Computed values

- Cd₂Cl₂P [P2₁/c]: DFT (r2SCAN) nearest neighbours (P–P) 2.19 Å, nearest neighbours (Cd–P) 2.48 Å, nearest neighbours (Cd–Cl) 2.50 Å
- As₂Ho₂Ni [P6₃/mmc]: DFT (r2SCAN) nearest neighbours (Ni–As) 2.34 Å, nearest neighbours (Ho–As) 2.87 Å
- SrMn2Ge2 [I4/mmm]: DFT (r2SCAN) nearest neighbours (Mn–Ge) 2.57 Å, nearest neighbours (Sr–Ge) 3.33 Å
- LiY(BH4)4 [P-42m]: r2SCAN+rVV10 nearest neighbours (B–H) 1.20 Å, nearest neighbours (Li–H) 2.03 Å, nearest neighbours (Y–H) 2.30 Å
- O₆SrTa₂ [C2/m]: DFT (r2SCAN) nearest neighbours (Ta–O) 1.82 Å, nearest neighbours (Sr–O) 2.51 Å
- AlO₄V [C2/m]: DFT (r2SCAN) nearest neighbours (V–O) 1.64 Å, nearest neighbours (Al–O) 1.84 Å
- Sb₄Se₇Sn [P3̄m1]: r2SCAN+rVV10 nearest neighbours (Sb–Se) 2.79 Å, nearest neighbours (Sn–Se) 2.95 Å
- tetragonal AgCl₂Cs: r2SCAN+rVV10 nearest neighbours (Ag–Cl) 2.50 Å, nearest neighbours (Cs–Cl) 3.40 Å